Relaxed structures from a DFT study of these cases:
- Cu on Ga's site with added H near the interface of amorphous SiO2 on amorphous InGaZnO4
- Cu on Ga's site near the interface of amorphous SiO2 on amorphous InGaZnO4

They can include metastable forms and reference structures, such as a clean host or a free molecule. Learned potentials proposed many of the starting structures, and made any amorphous part.

A periodic cell (CuGa19In20O150Si35Zn20, net moment 2 μB), relaxed in r2SCAN:
245
Lattice="11 0 0 0 11 0 0 0 26.3236" pbc="T T T"
Si 9.312 10.098 0.093
O 4.745 10.314 0.076
O 7.619 9.989 0.17
O 9.759 0.573 0.411
O 6.716 1.912 0.411
O 1.551 7.502 0.52
Zn 8.838 2.166 0.615
O 4.636 3.778 0.575
Zn 0.465 5.805 0.564
Ga 6.278 0.177 0.737
O 2.161 2.535 0.727
O 2.094 10.453 0.828
In 5.406 5.819 0.936
O 9.563 6.055 0.981
O 6.657 7.482 1.146
O 10.002 9.067 1.171
In 8.648 7.585 1.91
Ga 0.92 8.756 1.902
Zn 3.008 3.904 1.987
In 1.918 1.044 2.203
O 9.041 3.295 2.152
O 1.081 4.777 2.184
O 6.065 10.809 2.501
O 4.306 5.441 2.688
Zn 4.632 9.409 2.705
Ga 10.686 3.668 2.837
O 2.712 8.489 2.832
O 10.95 7.528 3.094
O 5.985 2.881 3.151
O 0.726 10.268 3.171
O 0.438 2.057 3.278
O 3.531 10.958 3.345
O 3.146 2.54 3.433
Zn 7.855 2.584 3.467
O 8.148 8.566 3.664
Ga 5.57 4.548 3.794
Zn 3.671 7.026 3.751
Zn 7.463 10.339 3.832
O 7.022 5.681 3.914
Zn 0.815 5.959 3.881
In 5.06 1.239 4.04
Ga 2.263 9.875 4.15
O 8.551 0.914 4.179
O 5.131 8.264 4.267
O 10.336 4.624 4.443
In 10.634 0.66 4.616
In 9.954 8.241 4.798
Zn 6.845 7.455 4.868
O 2.409 6.202 4.952
Ga 2.551 2.218 5.167
O 6.248 10.924 5.291
O 1.713 0.574 5.418
O 4.779 4.604 5.446
In 8.387 4.983 5.41
O 7.308 3.192 5.534
O 2.63 9.072 5.718
O 10.111 10.004 5.774
O 4.223 1.842 5.945
O 8.616 6.992 5.877
Zn 5.082 9.381 5.958
O 1.817 3.627 6.103
O 0.217 7.155 6.13
O 10.137 1.943 6.235
Zn 10.878 3.743 6.22
In 7.959 1.265 6.317
Ga 3.138 4.973 6.268
Ga 1.955 7.56 6.513
Ga 5.622 3.531 6.763
O 6.228 7.989 6.919
O 9.517 4.82 7.28
In 2.095 10.552 7.291
O 3.161 6.459 7.41
Ga 10.004 6.7 7.493
O 6.189 1.891 7.574
O 4.271 10.153 7.567
O 6.601 4.918 7.665
Zn 9.948 9.99 7.708
Ga 4.613 0.96 7.754
O 3.945 3.966 7.791
O 7.94 10.69 7.845
Ga 7.476 8.833 7.978
Zn 5.38 6.511 8.071
Zn 10.527 1.797 8.235
O 1.663 8.664 8.21
O 9.227 8.234 8.259
O 0.366 0.066 8.389
O 2.86 1.299 8.405
O 8.631 2.242 8.365
Ga 2.558 3.111 8.621
Ga 7.961 4.004 8.627
O 0.716 3.318 8.817
O 0.378 6.228 8.754
Ga 7.135 1.194 9.263
In 2.297 7.001 9.408
O 4.468 7.507 9.501
O 5.249 0.591 9.643
Ga 10.781 4.739 9.624
O 6.886 8.867 9.727
In 4.843 9.514 9.794
O 6.845 3.057 9.902
O 8.941 4.997 9.864
Zn 0.988 9.628 9.945
O 3.354 3.087 10.387
Zn 5.185 3.786 10.54
O 2.928 10.071 10.707
O 6.071 5.566 10.753
O 3.188 5.721 10.761
O 10.37 10.282 10.756
O 7.834 0.557 10.884
In 3.16 1.082 10.89
In 8.47 9.46 10.932
O 1.388 8.046 11.13
O 0.473 4.961 11.323
Cu 7.876 5.821 11.25
O 9.804 2.512 11.351
Ga 4.689 6.63 11.358
Zn 2.29 4.247 11.57
Ga 10.579 0.869 11.703
O 9.016 7.251 11.657
In 7.786 2.546 11.774
O 1.29 1.56 11.857
O 4.759 8.416 12.043
O 5.682 2.523 12.242
In 0.177 6.877 12.351
Zn 10.486 3.847 12.594
O 7.688 4.542 12.635
In 2.693 8.896 12.734
O 7.595 9.373 12.844
O 3.596 1.11 12.993
O 4.519 5.632 13.149
O 9.931 0.03 13.298
Si 5.105 1.516 13.447
O 5.93 0.109 13.508
O 2.373 4.13 13.504
O 2.16 6.845 13.452
Ga 5.765 9.139 13.505
Zn 7.918 0.154 13.587
Zn 8.528 7.798 13.573
O 10.231 5.498 13.658
O 10.411 8.38 13.666
O 1.371 10.179 13.739
In 1.856 1.962 13.92
In 5.98 4.217 13.92
Si 3.059 5.572 13.943
O 8.196 2.043 13.968
O 10.825 2.645 14.089
Si 10.826 9.887 14.087
O 6.625 7.7 14.425
O 4.087 9.204 14.486
O 5.164 2.487 14.71
Si 9.441 2.509 14.933
Si 9.754 5.415 15.195
O 8.655 6.619 15.427
O 9.056 3.989 15.489
O 3.365 5.623 15.532
O 6.367 5.259 15.584
O 10.329 10.036 15.639
Si 6.999 6.699 15.656
O 2.13 1.971 15.897
O 0.03 5.614 16.146
Si 4.06 9.674 16.057
O 9.691 1.533 16.19
O 5.375 10.599 16.228
O 2.737 10.477 16.494
O 7.879 10.735 16.488
Si 9.482 10.99 16.625
Si 3.567 5.09 17.046
Si 2.466 0.98 17.091
O 4.389 3.72 17.057
O 6.66 7.366 17.084
O 4.245 8.442 17.074
Si 6.49 0.172 17.23
O 6.304 1.773 17.39
O 2.077 4.903 17.683
Si 0.562 5.468 17.652
Si 4.949 2.504 17.933
Si 5.252 7.477 17.887
O 3.777 1.39 17.976
O 4.431 6.095 17.988
O 9.939 10.734 18.145
O 1.253 0.949 18.162
O 0.537 6.968 18.274
O 10.562 4.517 18.505
O 6.404 10.518 18.712
Si 10.925 0.691 19.011
O 10.065 2.037 19.286
O 5.704 8.064 19.338
O 5.325 3.061 19.417
O 2.566 8.086 19.596
Si 1.119 7.363 19.715
Si 10.325 3.544 19.772
Si 5.824 9.597 19.898
O 4.296 9.949 20.329
O 0.308 0.01 20.416
O 3.106 4.009 20.438
O 0.128 8.381 20.488
O 1.304 6.013 20.573
O 0.641 3.494 20.699
Si 4.686 3.833 20.667
O 9.091 4.078 20.701
O 5.265 5.34 20.861
Si 3.299 8.799 20.862
Si 1.755 4.565 21.099
O 6.684 9.779 21.247
Si 0.585 9.709 21.314
O 4.031 7.635 21.735
O 2.147 9.537 21.722
O 4.94 2.999 22.028
Si 5.01 6.391 22.064
Si 8.804 3.949 22.288
O 6.471 6.955 22.415
O 7.519 3.019 22.551
O 1.912 4.719 22.695
O 10.785 9.84 22.689
O 8.886 8.035 22.843
Si 6.714 10.357 22.78
O 6.037 0.823 22.886
Si 6.082 2.422 23.008
O 10.144 3.411 23.011
O 8.527 5.401 23.018
O 8.293 10.597 23.101
Si 7.842 6.874 23.221
O 4.372 5.555 23.329
Si 9.408 9.477 23.403
O 6.05 9.351 23.836
Si 2.918 5.065 23.896
O 5.75 2.887 24.528
Si 10.563 3.438 24.581
O 2.366 6.356 24.726
O 0.735 2.354 24.824
O 2.967 3.703 24.788
O 7.569 6.922 24.83
O 9.687 9.429 24.986
O 2.986 0.932 25.138
O 2.828 9.1 25.087
O 10.904 4.933 25.165
O 9.129 3.176 25.334
Si 2.243 2.381 25.435
In 8.702 5.271 25.642
In 6.187 8.461 25.644
Si 2.753 7.586 25.712
Si 3.147 10.487 25.911
Si 5.936 3.227 26.099
O 4.306 7.294 26.193
O 6.871 4.563 26.315

A periodic cell (CuGa19In20O150Si35Zn20, charge -2), relaxed in r2SCAN:
245
Lattice="11 0 0 0 11 0 0 0 26.3236" pbc="T T T"
O 6.869 4.562 0.002
O 4.761 10.332 0.029
O 7.611 9.99 0.147
Si 9.303 10.079 0.081
O 9.752 0.565 0.332
O 6.713 1.908 0.39
O 1.548 7.512 0.517
Zn 8.844 2.15 0.627
O 4.627 3.782 0.558
Zn 0.476 5.804 0.565
Ga 6.276 0.177 0.741
O 2.167 2.532 0.711
O 2.12 10.475 0.814
In 5.413 5.818 0.973
O 9.581 6.062 0.981
O 6.69 7.461 1.132
O 9.989 9.07 1.171
Ga 0.919 8.74 1.938
Zn 2.998 3.911 2.002
In 8.669 7.568 1.958
O 9.026 3.303 2.133
In 1.936 1.044 2.208
O 1.086 4.776 2.16
O 6.075 10.79 2.495
O 4.308 5.425 2.698
Ga 10.681 3.67 2.817
O 2.704 8.487 2.838
Zn 4.648 9.4 2.756
O 5.974 2.868 3.131
O 10.921 7.527 3.099
O 0.4 2.035 3.211
O 0.734 10.265 3.159
O 3.547 10.951 3.346
O 3.125 2.53 3.415
Zn 7.86 2.607 3.495
O 8.137 8.564 3.676
Ga 5.588 4.534 3.811
Zn 3.668 7.021 3.768
O 7.031 5.681 3.903
Zn 0.802 5.963 3.908
Zn 7.474 10.338 3.853
In 5.084 1.226 4.065
O 8.552 0.915 4.172
Ga 2.264 9.89 4.167
O 5.132 8.24 4.277
O 10.344 4.631 4.403
In 10.634 0.674 4.616
In 9.932 8.256 4.828
O 2.414 6.186 4.931
Zn 6.834 7.432 4.934
Ga 2.569 2.211 5.167
O 6.253 10.893 5.297
O 1.715 0.566 5.387
In 8.402 4.99 5.432
O 7.343 3.192 5.476
O 4.793 4.595 5.455
O 2.627 9.06 5.72
O 10.1 10.028 5.78
O 4.216 1.804 5.928
O 8.602 7 5.878
Zn 5.098 9.336 5.999
O 1.847 3.626 6.079
O 0.193 7.152 6.118
O 10.156 1.984 6.203
Zn 10.925 3.778 6.205
In 7.986 1.285 6.345
Ga 3.148 4.99 6.286
Ga 1.909 7.581 6.542
Ga 5.65 3.572 6.8
O 6.25 7.963 6.939
O 9.585 4.83 7.219
In 2.139 10.575 7.295
O 2.955 6.399 7.447
O 6.215 1.927 7.527
Ga 10.017 6.692 7.529
O 6.727 4.895 7.65
O 4.281 10.165 7.557
Zn 9.988 10.016 7.741
Ga 4.676 0.962 7.765
O 3.99 3.982 7.797
Ga 7.491 8.852 7.947
O 7.961 10.701 7.864
Zn 10.58 1.848 8.211
O 9.245 8.259 8.239
O 1.637 8.702 8.21
O 0.41 0.126 8.334
O 2.926 1.316 8.413
O 8.667 2.183 8.364
Zn 5.7 6.403 8.523
Ga 2.609 3.125 8.639
Ga 8.024 3.948 8.669
O 0.775 3.348 8.801
O 0.34 6.268 8.818
Ga 7.207 1.145 9.349
In 2.277 7.014 9.417
O 4.413 7.547 9.473
O 5.35 0.559 9.604
Ga 10.786 4.727 9.647
O 6.889 8.848 9.691
In 4.858 9.513 9.8
O 6.854 3.001 9.88
O 8.992 4.868 9.882
Zn 1.029 9.653 9.954
O 3.364 3.096 10.407
O 5.956 5.599 10.483
Zn 5.218 3.763 10.572
O 10.372 10.316 10.639
O 2.955 10.104 10.694
O 3.136 5.764 10.803
In 3.143 1.103 10.932
In 8.541 9.332 10.88
O 7.909 0.553 11.002
Cu 7.747 6.095 11.172
O 1.395 8.084 11.151
O 9.814 2.528 11.349
O 0.489 4.961 11.347
Ga 4.679 6.611 11.364
Zn 2.291 4.256 11.582
O 9.128 7.364 11.587
Ga 10.539 0.865 11.653
In 7.803 2.755 11.784
O 1.266 1.539 11.856
O 4.735 8.402 12.055
O 5.66 2.453 12.172
In 0.136 6.891 12.319
Zn 10.461 3.867 12.596
O 7.578 4.599 12.694
O 7.538 9.332 12.747
In 2.686 8.87 12.752
O 3.571 1.131 13.032
O 4.524 5.631 13.147
Zn 7.881 0.203 13.184
O 9.935 10.983 13.23
Si 5.108 1.527 13.426
O 5.897 0.099 13.496
O 2.377 4.123 13.52
O 2.144 6.837 13.467
Zn 8.492 7.763 13.477
Ga 5.774 9.143 13.49
O 10.196 5.504 13.659
O 10.391 8.347 13.722
O 1.363 10.149 13.756
In 1.821 1.968 13.915
O 8.193 1.989 13.937
Si 3.061 5.572 13.932
In 6.04 4.252 13.994
O 10.804 2.644 14.102
Si 10.805 9.866 14.07
O 6.661 7.756 14.477
O 4.089 9.189 14.504
O 5.193 2.503 14.689
Si 9.4 2.479 14.91
Si 9.716 5.389 15.187
O 9.01 3.962 15.476
O 3.358 5.635 15.53
O 8.647 6.59 15.498
O 10.323 10.064 15.626
O 6.283 5.341 15.674
Si 7.005 6.741 15.699
O 2.124 1.978 15.9
O 0.015 5.549 16.135
Si 4.057 9.677 16.057
O 9.647 1.538 16.204
O 5.36 10.613 16.247
O 2.733 10.48 16.506
O 7.874 10.696 16.583
Si 9.466 10.988 16.617
Si 3.58 5.106 17.033
Si 2.469 0.987 17.085
O 4.391 3.728 17.062
O 6.675 7.429 17.133
O 4.232 8.459 17.101
Si 6.479 0.171 17.246
O 6.311 1.778 17.397
Si 0.563 5.442 17.628
O 2.09 4.914 17.686
Si 4.952 2.507 17.923
Si 5.25 7.495 17.897
O 3.78 1.397 17.974
O 4.435 6.107 17.995
O 9.973 10.72 18.131
O 1.276 0.969 18.183
O 0.514 6.946 18.256
O 10.584 4.49 18.51
O 6.339 10.548 18.745
Si 10.94 0.677 19.001
O 10.071 2.012 19.305
O 5.32 3.056 19.417
O 5.666 8.072 19.37
O 2.537 8.079 19.59
Si 1.091 7.348 19.693
Si 10.335 3.522 19.772
Si 5.782 9.608 19.917
O 3.104 4.016 20.45
O 4.256 9.945 20.371
O 0.322 10.989 20.408
O 0.096 8.363 20.471
O 1.281 6.005 20.563
O 0.643 3.481 20.715
Si 4.684 3.822 20.666
O 9.092 4.057 20.689
O 5.276 5.322 20.867
Si 3.269 8.772 20.867
Si 1.748 4.567 21.101
Si 0.56 9.683 21.305
O 6.655 9.791 21.26
O 4 7.599 21.728
O 2.111 9.483 21.741
O 4.934 2.978 22.023
Si 5.002 6.377 22.061
Si 8.795 3.934 22.274
O 6.455 6.961 22.408
O 7.514 2.994 22.53
O 1.904 4.745 22.694
O 10.752 9.831 22.673
O 8.869 8.02 22.82
Si 6.692 10.346 22.798
O 6.021 0.816 22.923
Si 6.076 2.417 23.013
O 10.131 3.405 23.009
O 8.504 5.39 22.976
O 8.273 10.582 23.114
Si 7.829 6.858 23.21
O 4.372 5.542 23.327
Si 9.386 9.456 23.401
O 6.035 9.324 23.837
Si 2.914 5.069 23.899
O 5.757 2.914 24.52
Si 10.554 3.443 24.58
O 2.376 6.363 24.731
O 0.731 2.361 24.811
O 2.962 3.699 24.769
O 7.568 6.901 24.815
O 9.674 9.381 24.979
O 2.983 0.935 25.102
O 10.899 4.941 25.149
O 2.836 9.102 25.081
O 9.126 3.18 25.339
Si 2.24 2.378 25.427
In 8.698 5.271 25.671
Si 2.759 7.595 25.724
In 6.189 8.455 25.66
Si 3.159 10.498 25.896
Si 5.933 3.231 26.102
O 4.309 7.295 26.208

A periodic cell (CuGa19In20O150Si35Zn20, charge -1, net moment 1 μB), relaxed in r2SCAN:
245
Lattice="11 0 0 0 11 0 0 0 26.3236" pbc="T T T"
O 6.886 4.515 0.029
Si 9.287 10.033 0.099
O 4.721 10.28 0.092
O 7.596 9.945 0.166
O 9.739 0.523 0.315
O 6.7 1.863 0.34
O 4.62 3.75 0.527
O 1.551 7.465 0.529
Zn 8.836 2.115 0.604
Zn 0.483 5.756 0.589
Ga 6.265 0.144 0.721
O 2.151 2.499 0.709
O 2.062 10.425 0.806
In 5.419 5.775 0.945
O 9.586 5.999 1.01
O 6.714 7.406 1.152
O 9.983 9.044 1.202
Ga 0.927 8.72 1.93
Zn 2.999 3.877 1.985
In 8.704 7.519 1.99
In 1.909 1.014 2.203
O 9.048 3.189 2.161
O 1.095 4.739 2.194
O 6.104 10.774 2.482
O 4.345 5.378 2.689
Zn 4.654 9.373 2.692
O 2.698 8.45 2.838
Ga 10.681 3.631 2.852
O 6.045 2.838 3.091
O 10.928 7.499 3.105
O 0.756 10.245 3.16
O 0.432 2.013 3.284
O 3.549 10.926 3.267
O 3.156 2.519 3.415
Zn 7.931 2.475 3.549
Zn 3.684 6.98 3.711
O 8.178 8.515 3.726
Ga 5.635 4.488 3.779
Zn 7.413 10.26 3.9
In 5.086 1.207 3.96
O 7.097 5.59 3.994
Zn 0.789 5.938 3.95
O 5.169 8.18 4.175
Ga 2.296 9.869 4.154
O 8.593 0.744 4.275
O 10.327 4.605 4.424
In 10.68 0.585 4.651
O 2.461 6.168 4.95
Zn 6.835 7.362 4.859
In 9.978 8.234 4.856
Ga 2.645 2.217 5.182
O 6.108 10.826 5.252
O 1.834 0.558 5.364
O 7.384 3.005 5.441
O 4.861 4.594 5.449
In 8.3 4.902 5.668
O 2.806 9.03 5.69
O 4.366 1.923 5.865
O 8.621 6.986 5.941
Zn 4.993 9.31 5.925
O 10.687 9.852 5.857
Zn 10.983 3.777 6.117
O 0.266 7.018 6.07
O 10.214 1.961 6.177
O 1.95 3.618 6.185
Ga 3.251 5.005 6.277
In 7.965 1.18 6.45
Ga 1.976 7.555 6.488
Ga 5.702 3.401 6.669
O 6.115 7.86 6.875
O 9.73 4.779 7.273
O 8.225 10.325 7.325
In 2.101 10.509 7.251
O 3.188 6.459 7.443
O 6.91 4.64 7.486
Ga 10.019 6.656 7.45
O 6.239 1.853 7.617
O 4.317 10.148 7.64
Ga 4.665 0.963 7.694
Ga 7.488 8.708 7.801
Zn 10.1 9.796 7.803
O 4.078 3.981 7.884
Zn 10.729 1.797 8.036
O 2.873 1.348 8.054
O 1.534 8.635 8.062
Zn 5.094 6.865 8.23
O 0.463 0.072 8.443
O 9.165 8.053 8.358
O 8.785 2.075 8.453
Ga 2.542 3.067 8.51
O 0.737 3.303 8.777
Ga 7.85 3.675 8.766
O 0.302 6.238 8.798
Ga 10.701 4.673 9.476
In 2.035 7.126 9.474
O 6.701 8.881 9.503
O 4.038 7.774 9.613
O 4.882 0.707 9.782
Zn 4.823 4.22 9.79
In 4.713 9.649 9.837
O 8.909 4.651 9.945
Zn 9.094 0.954 10.006
O 6.513 3.265 9.997
Zn 0.836 9.903 10.14
O 5.748 5.931 10.174
O 3.2 3.129 10.299
O 9.926 10.22 10.28
Ga 6.26 1.608 10.619
O 2.954 5.746 10.78
In 8.322 9.091 10.797
Cu 7.449 6.112 10.937
O 2.723 10.283 10.896
O 7.539 0.436 11.051
In 3.235 1.251 11.244
O 1.183 8.191 11.168
O 9.8 2.263 11.28
O 0.197 4.881 11.314
Ga 4.457 6.726 11.308
Zn 2.014 4.158 11.544
O 8.906 7.143 11.564
O 5.199 2.05 12.09
In 9.239 4.065 12.099
O 4.677 8.508 12.064
O 1.479 1.964 12.159
In 0.11 6.803 12.32
Ga 10.778 1.413 12.524
O 7.416 4.943 12.487
O 7.492 9.316 12.707
In 2.629 8.998 12.774
Zn 7.871 0.357 13.025
O 4.525 5.764 13.07
O 9.891 10.917 13.144
O 2.122 6.922 13.427
O 3.474 0.911 13.54
O 2.417 4.261 13.519
Zn 8.399 7.725 13.457
Ga 5.762 9.141 13.539
Si 5.03 1.383 13.599
O 10.053 5.432 13.633
O 10.277 8.278 13.626
O 5.985 0.076 13.687
O 8.258 2.213 13.795
In 6.016 4.307 13.819
O 1.236 10.095 13.806
Si 3.089 5.703 13.908
O 10.813 2.485 14.103
Si 10.691 9.78 14.053
In 2.036 2.319 14.245
O 6.65 7.72 14.468
O 5.239 2.608 14.602
O 4.07 9.182 14.551
Si 9.378 2.488 14.93
Si 9.719 5.402 15.215
O 3.42 5.721 15.5
O 9.109 3.952 15.572
O 6.335 5.274 15.561
O 8.643 6.579 15.56
O 10.139 9.96 15.576
Si 6.995 6.701 15.695
O 0.065 5.618 16.078
Si 4.014 9.717 16.092
O 9.538 1.465 16.16
O 1.966 2.12 16.216
O 5.304 10.664 16.301
O 2.708 10.573 16.508
Si 9.39 10.925 16.619
O 7.806 10.642 16.668
O 4.378 3.744 17.008
Si 3.59 5.141 17.005
O 6.613 7.391 17.104
O 4.187 8.507 17.147
Si 6.433 0.196 17.305
Si 2.455 1.011 17.251
O 6.307 1.814 17.382
O 2.095 4.947 17.624
Si 0.57 5.473 17.598
Si 4.967 2.566 17.926
Si 5.216 7.524 17.911
O 3.811 1.44 18.047
O 4.424 6.122 17.993
O 10.009 10.691 18.088
O 0.511 6.96 18.254
O 1.348 0.84 18.411
O 10.593 4.492 18.449
O 6.289 10.615 18.813
Si 10.898 0.637 19.049
O 10.062 2.015 19.22
O 5.363 3.166 19.381
O 5.673 8.102 19.365
O 2.524 8.073 19.614
Si 10.338 3.517 19.716
Si 1.081 7.336 19.707
Si 5.761 9.624 19.958
O 3.105 3.99 20.438
O 4.232 9.949 20.395
O 1.276 5.972 20.54
O 0.078 8.331 20.495
O 0.1 10.962 20.496
O 0.647 3.451 20.656
Si 4.692 3.859 20.658
O 9.109 4.046 20.651
O 5.23 5.375 20.865
Si 3.233 8.79 20.891
Si 1.742 4.534 21.084
Si 0.496 9.659 21.343
O 6.637 9.772 21.299
O 2.068 9.537 21.72
O 3.959 7.628 21.771
O 4.973 2.984 21.985
Si 4.958 6.395 22.087
Si 8.808 3.915 22.238
O 6.41 6.966 22.449
O 7.548 2.946 22.488
O 1.884 4.708 22.679
O 8.833 7.988 22.823
O 10.754 9.746 22.751
Si 6.686 10.336 22.835
O 6.021 0.81 22.935
O 8.473 5.363 22.927
Si 6.1 2.412 22.988
O 10.146 3.41 22.989
O 8.272 10.552 23.148
Si 7.803 6.819 23.209
O 4.339 5.52 23.326
Si 9.361 9.402 23.439
Si 2.889 5.026 23.895
O 6.02 9.333 23.887
O 5.781 2.945 24.484
Si 10.549 3.414 24.567
O 2.36 6.311 24.745
O 0.716 2.321 24.804
O 2.946 3.648 24.753
O 7.56 6.841 24.82
O 9.63 9.29 25.016
O 2.97 0.888 25.117
O 2.828 9.054 25.087
O 10.896 4.903 25.163
O 9.116 3.147 25.315
Si 2.224 2.334 25.422
In 8.706 5.236 25.684
Si 2.755 7.547 25.728
In 6.208 8.405 25.676
Si 3.131 10.448 25.911
Si 5.936 3.203 26.077
O 4.312 7.255 26.207

A periodic cell (CuGa19In20O150Si35Zn20, charge +1, net moment 1 μB), relaxed in r2SCAN:
245
Lattice="11 0 0 0 11 0 0 0 26.3236" pbc="T T T"
O 6.877 4.565 -0.001
Si 9.316 10.106 0.099
O 4.735 10.31 0.102
O 7.622 9.993 0.181
O 9.766 0.576 0.44
O 6.719 1.917 0.42
O 1.556 7.502 0.52
Zn 8.844 2.172 0.595
O 4.639 3.781 0.58
Zn 0.465 5.81 0.551
Ga 6.278 0.18 0.734
O 2.159 2.536 0.73
O 2.079 10.44 0.835
In 5.406 5.826 0.921
O 9.563 6.06 0.977
O 6.644 7.497 1.153
O 10.007 9.071 1.174
In 8.638 7.593 1.891
Ga 0.924 8.768 1.882
Zn 3.027 3.902 1.974
O 9.072 3.299 2.141
In 1.92 1.045 2.199
O 1.097 4.783 2.18
O 6.065 10.825 2.506
O 4.321 5.45 2.69
Zn 4.633 9.415 2.681
Ga 10.709 3.672 2.835
O 2.722 8.491 2.832
O 10.971 7.538 3.094
O 6.002 2.894 3.167
O 0.728 10.27 3.186
O 0.474 2.075 3.314
O 3.528 10.964 3.345
O 3.168 2.549 3.439
Zn 7.867 2.587 3.423
Zn 3.687 7.031 3.743
O 8.155 8.567 3.663
Ga 5.583 4.565 3.793
Zn 0.842 5.97 3.85
Zn 7.47 10.344 3.817
O 7.037 5.693 3.93
In 5.06 1.247 4.029
Ga 2.274 9.865 4.145
O 8.56 0.928 4.157
O 5.141 8.28 4.266
O 10.359 4.631 4.45
In 10.64 0.657 4.609
In 9.966 8.252 4.782
Zn 6.855 7.468 4.862
O 2.419 6.208 4.958
Ga 2.543 2.214 5.158
O 6.266 10.942 5.293
O 1.704 0.574 5.439
O 4.791 4.611 5.45
In 8.415 4.994 5.4
O 7.322 3.213 5.561
O 2.656 9.082 5.725
O 10.055 10.021 5.77
O 4.211 1.821 5.945
O 8.639 7.001 5.897
Zn 5.09 9.392 5.949
O 1.833 3.616 6.136
O 0.225 7.201 6.143
O 10.139 1.943 6.239
Zn 10.889 3.744 6.211
In 7.963 1.263 6.275
Ga 3.15 4.973 6.269
Ga 1.976 7.559 6.492
Ga 5.657 3.562 6.761
O 6.24 8.007 6.924
O 9.531 4.828 7.303
In 2.114 10.556 7.294
O 3.165 6.461 7.415
Ga 9.998 6.73 7.483
O 6.193 1.909 7.564
O 4.296 10.161 7.581
Ga 4.62 0.974 7.716
O 6.612 4.937 7.692
Zn 9.951 10.003 7.696
O 3.969 3.967 7.8
O 7.933 10.724 7.855
Ga 7.475 8.862 7.983
Zn 5.387 6.527 8.066
Zn 10.542 1.797 8.225
O 1.676 8.683 8.219
O 9.226 8.26 8.296
O 0.376 0.061 8.408
O 2.887 1.294 8.435
O 8.651 2.252 8.374
Ga 2.565 3.114 8.601
Ga 7.98 4.017 8.624
O 0.724 3.317 8.822
O 0.37 6.26 8.76
Ga 7.153 1.214 9.184
In 2.295 7.02 9.398
O 4.473 7.505 9.505
Ga 10.784 4.755 9.59
O 5.319 0.579 9.657
O 6.891 8.879 9.738
In 4.841 9.516 9.795
O 6.863 3.046 9.909
O 8.945 4.978 9.893
Zn 0.961 9.634 9.93
O 3.348 3.093 10.386
Zn 5.183 3.767 10.502
O 2.922 10.078 10.704
O 6.055 5.549 10.755
O 3.149 5.746 10.774
O 10.322 10.293 10.75
O 7.835 0.534 10.854
In 3.133 1.089 10.887
In 8.514 9.294 10.948
O 1.348 8.067 11.129
O 0.446 4.923 11.316
Cu 7.854 5.797 11.252
O 9.743 2.417 11.375
Ga 4.674 6.623 11.357
Zn 2.282 4.248 11.563
O 9.011 7.223 11.672
Ga 10.593 0.821 11.783
In 7.738 2.57 11.818
O 1.273 1.57 11.872
O 4.751 8.409 12.038
O 5.658 2.496 12.229
In 0.186 6.85 12.366
Zn 10.47 3.815 12.569
O 7.655 4.547 12.663
In 2.689 8.901 12.733
O 7.597 9.366 12.843
O 3.578 1.089 12.99
O 4.502 5.628 13.144
O 9.911 10.987 13.34
Si 5.088 1.494 13.44
O 2.148 6.844 13.447
O 5.928 0.095 13.489
O 2.356 4.131 13.499
Ga 5.755 9.12 13.503
O 10.227 5.462 13.65
Zn 8.521 7.782 13.605
Zn 7.907 0.109 13.708
O 10.405 8.35 13.678
O 1.353 10.163 13.734
In 1.865 1.981 13.94
In 5.934 4.216 13.947
Si 3.045 5.571 13.946
O 8.179 2.021 13.976
O 10.8 2.62 14.051
Si 10.824 9.85 14.123
O 6.617 7.681 14.418
O 4.08 9.194 14.479
O 5.137 2.469 14.7
Si 9.434 2.493 14.932
Si 9.754 5.397 15.195
O 8.647 6.6 15.414
O 9.059 3.971 15.49
O 3.362 5.615 15.528
O 6.36 5.247 15.599
Si 6.992 6.688 15.662
O 10.333 9.996 15.673
O 2.099 1.979 15.914
O 0.029 5.613 16.139
Si 4.055 9.671 16.053
O 9.717 1.51 16.172
O 5.375 10.595 16.207
O 7.874 10.749 16.439
O 2.733 10.484 16.471
Si 9.481 10.977 16.634
O 4.38 3.713 17.05
Si 3.561 5.086 17.049
Si 2.45 0.973 17.098
O 6.656 7.37 17.078
O 4.243 8.444 17.072
Si 6.485 0.169 17.215
O 6.29 1.767 17.38
O 2.07 4.903 17.677
Si 0.557 5.474 17.652
Si 4.938 2.5 17.936
Si 5.249 7.479 17.889
O 3.763 1.387 17.974
O 4.431 6.094 17.979
O 1.233 0.915 18.158
O 9.901 10.739 18.162
O 0.54 6.975 18.268
O 10.552 4.526 18.497
O 6.419 10.502 18.689
Si 10.905 0.692 19.022
O 10.059 2.048 19.275
O 5.709 8.062 19.336
O 5.319 3.06 19.414
O 2.571 8.088 19.588
Si 1.122 7.368 19.712
Si 10.319 3.554 19.769
Si 5.832 9.598 19.89
O 4.303 9.955 20.308
O 0.283 0.018 20.428
O 3.105 4.009 20.434
O 0.133 8.388 20.483
O 1.306 6.015 20.566
O 0.639 3.498 20.688
Si 4.685 3.837 20.667
O 9.089 4.091 20.7
O 5.262 5.345 20.856
Si 3.304 8.808 20.851
Si 1.754 4.566 21.094
O 6.688 9.788 21.24
Si 0.586 9.713 21.315
O 4.036 7.646 21.729
O 2.153 9.553 21.707
O 4.942 3.005 22.028
Si 5.008 6.397 22.059
Si 8.806 3.957 22.287
O 6.47 6.958 22.415
O 7.521 3.027 22.551
O 1.909 4.716 22.691
O 10.797 9.83 22.699
Si 6.72 10.365 22.774
O 6.043 0.831 22.884
O 8.886 8.039 22.852
Si 6.085 2.429 23.006
O 10.15 3.418 23.004
O 8.529 5.405 23.031
O 8.301 10.603 23.094
Si 7.84 6.879 23.224
O 4.367 5.562 23.324
Si 9.413 9.482 23.405
O 6.055 9.364 23.835
Si 2.917 5.063 23.89
O 5.754 2.891 24.53
Si 10.565 3.44 24.573
O 2.361 6.352 24.726
O 0.733 2.353 24.827
O 2.967 3.703 24.789
O 7.563 6.926 24.834
O 9.687 9.443 24.991
O 2.826 9.101 25.088
O 2.983 0.929 25.152
O 10.905 4.932 25.165
O 9.127 3.179 25.321
Si 2.242 2.382 25.434
In 8.705 5.274 25.63
In 6.187 8.466 25.635
Si 2.753 7.584 25.705
Si 3.14 10.482 25.917
Si 5.941 3.23 26.098
O 4.308 7.296 26.184
